Simulation summary

Formula, Space group, Case, Method, Average volume per atom [Å³/atom]
SrAuBiSe3, No. 11, -, PET-OMat-S (machine-learned potential), 27.2
BaGe7P12, R-3, +1% biaxial strain in the (0001) plane, MACE-MPA-0 (machine-learned potential), 22.0
K2MgZrSe3S, No. 12, "ordering with C2/m symmetry, 44% of pairs unlike", PBEsol, 24.9
SrNiMnGe2, No. 119, -, MACE-MPA-0 (machine-learned potential), 18.7